DFT results

Task: estimate the rev-vdW-DF2//r2SCAN+rVV10 result for the reaction [C2H3O2]* + HfCp(NMe2)3 → NMe2* + [C2H3O2]Hf(C5H5)(NMe2)2 (HfCp(NMe2)3 = (cyclopentadienyl)tris(dimethylamido)hafnium) at a full inhibitor layer of acetic acid (bound by AcOH + OH* → C2H3O2* + H2O; 3.4 per nm²) on amorphous SiO₂ with 4.1 OH/nm² (simulation cell cross-section 1.45 nm²) (remark: not checked against measurements; an unconfirmed saddle; one patch of a glass that a learned potential made; the slab has a lower form).
Answer: ETS relative to the separated reactants 0.34 eV and barrier height measured from the adsorbed state 1.04 eV